Simulation summary

bare (0001)-oriented β-Si₃N₄ surface, N atom (bonded to 2 C and Sn; N-C 1.37 to 1.46 Å, N-Sn 2.10 Å) of intact adsorbed Sn(NMe2)4, coverage 0.67 per nm²; r2SCAN+rVV10 (remark: the surface is metastable, as it has a lower form); height h above the top non-H atom of the adsorbate-free slab: 2.5 angstrom
silylated SiO₂ (α-cristobalite, (101) face) with 2.4 –OSi(CH₃)₃ and 2.4 residual OH per nm², F atom (in F3S; bonded to S; F-S 1.59 Å) of reacted SF4 (split into CH3F3S (with CH3 from the slab, with no bond to the surface) and F (on Si)), coverage 0.61 per nm²; r2SCAN+rVV10 (remark: one of several forms of this termination; other products may be lower); height h above the top non-H atom of the adsorbate-free slab: 1.6 angstrom
pristine (1̄11) facet of m-ZrO₂, Cl atom (bonded to Si; Cl-Si 2.21 Å) of intact adsorbed Si2Cl6, coverage 0.75 per nm²; r2SCAN+rVV10 (remark: at best metastable, as a reacted form is lower); height h above the top non-H atom of the adsorbate-free slab: 3.9 angstrom
(2×1)-reconstructed Si(100) surface with each dimer atom capped by one F, Cl atom (bonded to Al; Cl-Al 2.07 Å) of intact adsorbed AlCl3, coverage 0.85 per nm²; r2SCAN+rVV10 (remark: at best metastable, as a reacted form is lower); height h above the top non-H atom of the adsorbate-free slab: 3.0 angstrom
hydroxylated (1̄11) facet of m-HfO₂ bearing 2.3 terminal and 2.3 bridging OH groups plus 2.3 adsorbed H₂O per nm², Xe atom (no bond to the surface) of reacted XeF2 (split into Xe (with no bond to the surface) and 2 × F (on Hf)), coverage 0.76 per nm²; r2SCAN+rVV10 (remark: other products may be lower); height h above the top non-H atom of the adsorbate-free slab: 1.6 angstrom
bare Ir(111) slab, F atom (in F5W; bonded to W; F-W 1.89 Å) of the adsorbed product of the step WF6 → WF5* + F*, coverage 0.98 per nm²; r2SCAN+rVV10 (remark: the product may have lower forms); height h above the top non-H atom of the adsorbate-free slab: 4.2 angstrom